| Formula | Symmetry | Theory | Remark | ΔE_mix vs. R-3m Ca2Mg3Ga and R-3m Sr2Mg3Ga [meV atom⁻¹] |
|---|---|---|---|---|
| SrCa3Mg6Ga2 | R3m | SCAN | doubtful: it includes the strain energy of another functional's geometry | 3.064 |